DFT results

Q: What does DFT (PBEsol) give for TiTa2Nb6 in C2/m?
A: The density of states within about 0.2 eV of the Fermi level is 1.435 states/eV per atom, the shear modulus (Hill average) is 42.10 GPa, the Young's modulus (Hill average) is 117.1 GPa, the Poisson's ratio (Hill average) is 0.391, the longitudinal speed of sound in a polycrystal is 4.788 km/s and the transverse speed of sound in a polycrystal is 2.027 km/s.